Task: estimate the DFT-r2SCAN result for the (111) TaMn3Ni12 surface (space group Im-3m, cubic) (slab: large).
Answer: adsorption energy of H by r2SCAN -0.77 eV, adsorption energy of Cl by r2SCAN -2.06 eV and adsorption energy of H less that of Cl by r2SCAN 1.28 eV

Task: estimate the DFT-r2SCAN result for the (001) ScHf2Ga3 surface (space group Imm2, orthorhombic).
Answer: adsorption energy of H by r2SCAN -0.39 eV, adsorption energy of N by r2SCAN -1.49 eV and adsorption energy of H less that of N by r2SCAN 1.10 eV

Task: estimate the DFT-r2SCAN result for the (001) surface of CsAg2In (space group Pmmn).
Answer: adsorption energy of H by r2SCAN -0.001 eV, adsorption energy of CO by r2SCAN -0.29 eV and adsorption energy of H less that of CO by r2SCAN 0.29 eV

Q: What does DFT-r2SCAN give for the (10-10) Ti3GeN2 surface (space group P63/mmc, hexagonal)?
A: The adsorption energy of H by r2SCAN is -0.05 eV, the adsorption energy of OH by r2SCAN is -1.347 eV and the adsorption energy of H less that of OH by r2SCAN is 1.29 eV.

Task: estimate the DFT-r2SCAN result for the (112) BaCu2Sb2 surface (space group P4/nmm, tetragonal).
Answer: adsorption energy of H by r2SCAN 0.101 eV

Q: What does DFT-r2SCAN give for the (001) Mn2Fe5Al surface (space group I4/mmm, tetragonal)?
A: The adsorption energy of H by r2SCAN is -0.98 eV, the adsorption energy of N by r2SCAN is -2.03 eV and the adsorption energy of H less that of N by r2SCAN is 1.05 eV.

Task: estimate the DFT-r2SCAN result for the (110) surface of HfRh (space group Pm-3m).
Answer: adsorption energy of H by r2SCAN -0.65 eV, adsorption energy of S by r2SCAN -3.206 eV and adsorption energy of H less that of S by r2SCAN 2.56 eV

Q: What does DFT-r2SCAN give for the (10-10) Ti2IrGa3 surface (space group P63/mmc, hexagonal) (slab: large)?
A: The adsorption energy of H by r2SCAN is -0.84 eV, the adsorption energy of OH by r2SCAN is -2.15 eV and the adsorption energy of H less that of OH by r2SCAN is 1.31 eV.

Task: estimate the DFT-r2SCAN result for tetragonal palladium sulfide (remark: −0.64 eV and −0.32 eV on other faces).
Answer: adsorption energy of H by r2SCAN -0.25 eV

Q: What does DFT-r2SCAN give for the (210) surface of ZrGe (space group Pnma) (slab: large)?
A: The adsorption energy of H by r2SCAN is -0.11 eV, the adsorption energy of OH by r2SCAN is -1.14 eV and the adsorption energy of H less that of OH by r2SCAN is 1.03 eV.

Q: What does DFT-r2SCAN give for the (10-12) surface of LuCuSi (space group P63/mmc)?
A: The adsorption energy of H by r2SCAN is -1.16 eV, the adsorption energy of CH3 by r2SCAN is -0.39 eV and the adsorption energy of H less that of CH3 by r2SCAN is -0.78 eV.

Q: What does DFT-r2SCAN give for the (10-10) IrSb surface (space group P63/mmc, hexagonal)?
A: The adsorption energy of H by r2SCAN is -0.55 eV, the adsorption energy of S by r2SCAN is -0.42 eV and the adsorption energy of H less that of S by r2SCAN is -0.13 eV.

Q: What does DFT-r2SCAN give for the (112) NpPd2Si2 surface (space group I4/mmm, tetragonal)?
A: The adsorption energy of H by r2SCAN is -0.44 eV, the adsorption energy of CO by r2SCAN is -1.21 eV and the adsorption energy of H less that of CO by r2SCAN is 0.76 eV.

Q: What does DFT-r2SCAN give for the (10-11) surface of AlB2-type HfB2 (space group P6/mmm)?
A: The adsorption energy of H by r2SCAN is -1.00 eV, the adsorption energy of N by r2SCAN is -1.79 eV and the adsorption energy of H less that of N by r2SCAN is 0.79 eV.

Q: What does DFT-r2SCAN give for the (10-10) 6H-Ba3NiRu2O9 surface?
A: The adsorption energy of H by r2SCAN is -0.948 eV, the adsorption energy of CO by r2SCAN is -0.82 eV and the adsorption energy of H less that of CO by r2SCAN is -0.13 eV.

Task: estimate the DFT-r2SCAN result for the (110) surface of cubic perovskite SrFeO3 (space group Pm-3m).
Answer: adsorption energy of H by r2SCAN -1.81 eV, adsorption energy of CH3 by r2SCAN -0.57 eV and adsorption energy of H less that of CH3 by r2SCAN -1.24 eV

Q: What does DFT-r2SCAN give for the (112) surface of Rh2TaGa (space group I4/mmm)?
A: The adsorption energy of H by r2SCAN is -0.58 eV, the adsorption energy of CO by r2SCAN is -1.728 eV and the adsorption energy of H less that of CO by r2SCAN is 1.14 eV.

Q: What does DFT-r2SCAN give for the (111) TbCu4Ag surface (space group F-43m, cubic)?
A: The adsorption energy of H by r2SCAN is -0.586 eV, the adsorption energy of CO by r2SCAN is -1.71 eV and the adsorption energy of H less that of CO by r2SCAN is 1.12 eV.

Q: What does DFT-r2SCAN give for the (001) Mn6FeCo5 surface (space group Immm, orthorhombic)?
A: The adsorption energy of H by r2SCAN is -0.95 eV, the adsorption energy of S by r2SCAN is -2.72 eV and the adsorption energy of H less that of S by r2SCAN is 1.77 eV.

Q: What does DFT-r2SCAN give for La2MgSi2 (space group P4/mbm, tetragonal)?
A: The adsorption energy of H by r2SCAN is -0.99 eV.

Task: estimate the DFT-r2SCAN result for the (111) Ni6AlSi surface (space group Fm-3m, cubic) (slab: large).
Answer: adsorption energy of H by r2SCAN -0.92 eV, adsorption energy of S by r2SCAN -2.14 eV and adsorption energy of H less that of S by r2SCAN 1.22 eV

Q: What does DFT-r2SCAN give for the (110) tetragonal copper cadmium germanium selenide surface (slab: large)?
A: The adsorption energy of H by r2SCAN is 0.207 eV.

Q: What does DFT-r2SCAN give for the (210) surface of NbPdGe (space group Pnma)?
A: The adsorption energy of H by r2SCAN is -0.67 eV, the adsorption energy of S by r2SCAN is -1.825 eV and the adsorption energy of H less that of S by r2SCAN is 1.15 eV.

Q: What does DFT-r2SCAN give for the (110) GdNi2Sn surface (space group Fm-3m, cubic) (slab: large)?
A: The adsorption energy of H by r2SCAN is -0.828 eV.